Task: estimate the RPBE on r2SCAN+rVV10 geometries result for one Zr atom on free-standing monolayer 1T-PtS2 with one S vacancy in the upper face (remark: not checked against measurements; assumes that the spin changes freely; at its deepest site the atom has taken the place of one Pt, which it pushed off; a lower state that displaces an atom of the sheet isn't counted).
Answer: E_b for penetration through the sheet, from the most stable site 3.29 eV

Task: estimate the HSE06+rVV10 on r2SCAN+rVV10 geometries result for single Fe atom on freestanding monolayer 1H-MoSe2 with one Mo and its six coordinating Se atoms removed (remark: not checked against measurements; the empty opening is metastable; assumes that the spin changes freely; leaving the opening costs more; a lower state that displaces an atom of the sheet isn't counted).
Answer: E_b for penetration through the sheet, from the most stable site 0.32 eV

Task: estimate the HSE06+rVV10 on r2SCAN+rVV10 geometries result for single Nb adatom on a free-standing pristine 1T-PtS2 monolayer (remark: not checked against measurements; at its deepest site the atom has taken the place of one Pt, which it pushed off).
Answer: E_b for penetration through the sheet, from the most stable site 2.44 eV